r2SCAN run on S at the Σ3 (111)[1-10] symmetric tilt grain boundary in bcc W, substituting for W 2.0 Å from the boundary plane, one solute atom per 0.70 nm² (remark: this method missed its lab check) finished: segregation energy relative to a substitutional site in bulk W (negative = favorable segregation) = -1.50 eV